Q: What does HSE06 with spin–orbit coupling give for the junction between AlxGa1−xN (x = 0.5) and GaN on a (10−10) GaN substrate?
A: The ΔEc (second layer relative to the first layer) is -0.504 eV, the theoretical band gap Eg of the first layer is 3.979 eV and the theoretical band gap Eg of the second layer is 3.222 eV.

Task: estimate the HSE06 with spin–orbit coupling result for the junction between AlxGa1−xSb (x = 0.375) and InxGa1−xSb (x = 0.0625) on a (001) InAs substrate.
Answer: ΔEc (second layer relative to the first layer) -0.359 eV, ΔEv (first layer relative to the second layer) -0.189 eV, theoretical band gap Eg of the first layer 1.064 eV and theoretical band gap Eg of the second layer 0.516 eV

Task: estimate the HSE06 with spin–orbit coupling result for the junction between InAs and Al0.5625Ga0.4375As0.25Sb0.75 on a (001) InAs substrate.
Answer: ΔEc (second layer relative to the first layer) 1.215 eV, ΔEv (first layer relative to the second layer) -0.300 eV, theoretical band gap Eg of the first layer 0.300 eV and theoretical band gap Eg of the second layer 1.214 eV

Q: What does HSE06 with spin–orbit coupling give for In0.4375Ga0.5625P/GaAs on GaAs(110)?
A: The ΔEc (second layer relative to the first layer) is -0.171 eV, the ΔEv (first layer relative to the second layer) is -0.467 eV, the theoretical band gap Eg of the first layer is 1.942 eV and the theoretical band gap Eg of the second layer is 1.304 eV.